Simulation summary

ordered PbZr0.5Ti0.5O3 (Pmm2, No. 25) (space group Pmm2 prior to optimization) was studied in MACE-MPA-0 (machine-learned potential), where its lowest optical phonon at the zone centre (negative if imaginary) equals 37.41 cm⁻¹.

Within SevenNet-0 (machine-learned potential), Al2RhNi (P4/mmm, No. 123) is found to have a lowest optical phonon at the zone centre (negative if imaginary) of 116.6 cm⁻¹.